Simulation summary

Crystal, System, Method, Remark, Initial-state Ga 1s binding-energy shift (relative to its element's mean in the defect-free film) [eV], Initial-state Ga 1s binding-energy shift (relative to the same atom without the defect) [eV]
low-density amorphous InGaZnO4 (5.53 g/cm³), "Ga atom (bonded to 4 O; 3.18 Å from the defect) at interstitial H (charge -1; as H on metal; nearest metals Zn at 1.6 Å, Zn at 2.0 Å, Zn at 2.6 Å, Ga at 3.1 Å and Ga at 3.2 Å)", r2SCAN, "not checked against measurements; a learned potential made the glass; usually not the lowest form at this charge; without the cell's charged background, about 0.2 eV higher per unit of positive charge; with the core hole its sign may differ", -0.16, -0.11
Ga2O3 (amorphous), "Ga atom (bonded to 4 O; 3.29 Å from the defect) at an O vacancy holding two H (charge 0; as two H on metals; the missing O was bonded to 4 Ga; nearest metals Ga at 1.8 Å, Ga at 2.1 Å, Ga at 2.2 Å, Ga at 2.3 Å and Ga at 3.2 Å)", r2SCAN, not checked against measurements; a learned potential made the glass; with the core hole its sign may differ, 0.30, 0.09
amorphous 1:4:1 indium-gallium-zinc oxide, "Ga atom (bonded to 4 O; 3.21 Å from the defect) at interstitial H (charge +1; as a hydroxyl; nearest metals Ga at 2.5 Å, In at 2.7 Å, Ga at 2.8 Å, In at 3.1 Å and Ga at 3.2 Å)", r2SCAN, "not checked against measurements; a learned potential made the glass; without the cell's charged background, about 0.2 eV higher per unit of positive charge; with the core hole its sign may differ", 0.50, 0.18
amorphous 1:3:2 indium-gallium-zinc oxide, "Ga atom (bonded to 4 O; 3.79 Å from the defect) at an O vacancy (charge +2; the missing O was bonded to 2 In and 1 Zn; nearest metals In at 2.2 Å, In at 2.5 Å, Zn at 2.7 Å, Ga at 3.4 Å and Ga at 3.5 Å)", r2SCAN, "not checked against measurements; a learned potential made the glass; includes a lasting rearrangement of the glass; without the cell's charged background, about 0.2 eV higher per unit of positive charge; with the core hole its sign may differ", -0.03, 0.22